First-principles data

crystal  symmetry  system  method  remark  result
Zn4Pt2La3  C2/m  -  r²SCAN-L  -  density of states within about 0.4 eV of the Fermi level 0.750 states/eV per atom
LT-PtTiGe  -  vanadium at the Ti position, sublattice concentration 1/8  LAK  doubtful: it includes the strain energy of another functional's geometry  substitution energy 1.59 eV
BeCN2  I-42d  (110) surface, 8.1 Å film  HSE  -  electron affinity 1.43 eV
Ga2PtZr2  P4/mbm  -  optB88-vdW  -  density of states within about 0.4 eV of the Fermi level 0.440 states/eV per atom